Computed values

| Formula | Space group | Case | Functional | 50% thermal conductivity accumulation frequency [cm⁻¹] | 90% thermal conductivity accumulation frequency [cm⁻¹] |
|---|---|---|---|---|---|
| trigonal NiRuSbO6 | P-31c | at 600 kelvin | r2SCAN+U | 69 | 210 |